DFT results

crystal; space group; case; theory; remark; result
tetragonal Sc₂SiSe; I4₁/amd; (001) surface plane; r2SCAN+rVV10; -; surface energy 0.93 J m⁻²
triclinic Li₂Mn(CO₃)(PO₄); P1̄; -; r2SCAN+U; the magnetic order is undecided; "max. atomic moment 3.40 μ_B; net magnetization 0.00 T; lowest energy among non-FM spin configurations, referenced to FM 0.0 meV per magnetic atom"
orthorhombic HfMnAl; Amm2; -; r2SCAN; -; ΔHf -0.39 eV per atom
rhombohedral Al₂(CN₂)₃; R3̄c; -; HSE06; -; computed bandgap 4.18 eV
orthorhombic MgCoNi; Amm2; -; r2SCAN+rVV10; -; B0 131 GPa
monoclinic LiCoCrO₄; C2/c; -; r2SCAN+U; -; net magnetization 0.29 Bohr magnetons per atom
rhombohedral YMoF₆; R3̄; (011̄2) surface plane; r2SCAN; -; ionization potential 5.60 eV
orthorhombic TaVNi; Amm2; (001) surface plane, no spin; r2SCAN; -; surface energy 2.88 J m⁻²
tetragonal Ag₂CuTaTe₄; P4̄2m; (100) surface plane; r2SCAN+rVV10; may be polar; surface energy 0.53 J m⁻²
orthorhombic HfSe; Pnma; -; r2SCAN; -; "density ρ 10.82 g/cc; E_compound − E_competing phases 102 meV per atom; electronic density of states at the Fermi level N(EF) 0.27 per eV per atom"
tetragonal ordered Zr₁.₅Ti₀.₅Cu; P4mm; -; r2SCAN; -; "density ρ 6.80 g/cc; E_compound − E_competing phases 15 meV per atom; cohesive energy Ec 5.03 eV per atom; electronic density of states at the Fermi level N(EF) 0.54 per eV per atom"
NaCo4As12; Im-3; -; r2SCAN; -; net magnetization 0.06 Bohr magnetons per atom
CrCl2F; C2/m; -; the RPA on the spins' coupling (on r2SCAN+U's orbitals); too small to rank the orders; RPA energy difference ΔE = E(AFM) − E(FM) 0.0 meV per magnetic atom
tetragonal ordered ZnSe₀.₇₅S₀.₂₅; I4̄2m; -; r2SCAN; -; ΔHf -0.88 eV per atom
orthorhombic ZrFe₄Si₂; Pnnm; -; r2SCAN; -; volume 13.4 Å³/atom
C2H9P2O6N; P-1; -; diffusion Monte Carlo on cohesion (with LDA's fixed nodes, against r2SCAN+rVV10); -; DMC correction to the cohesive energy -0.04 eV per atom